Computed values

According to DFT-r2SCAN, cubic Ta2Zr (Fd-3m) has an E_f of 0.1 eV atom⁻¹. At the r²SCAN+U level, monoclinic Cl2F4FeNa2 (C2/m) shows an E_f of -2.2 eV atom⁻¹. According to DFT-r2SCAN, hexagonal Mn3SiZr2 (P63/mmc) has an E_f of -0.4 eV atom⁻¹. According to DFT-r2SCAN, rhombohedral GaHf4S8 (R-3m) has an E_f of -1.6 eV atom⁻¹. According to r²SCAN+rVV10, rhombohedral Br2Mn2Se (R-3m) has an E_f of -1.1 eV atom⁻¹. At the r²SCAN+rVV10 level, orthorhombic C6H2Br2N2O (P212121) shows an E_f of 0.2 eV atom⁻¹. At the DFT-r2SCAN level, cubic CaInMgZn (F-43m) shows an E_f of -0.3 eV atom⁻¹. According to DFT-r2SCAN, orthorhombic Nb6Si5 (Ibam) has an E_f of -0.6 eV atom⁻¹.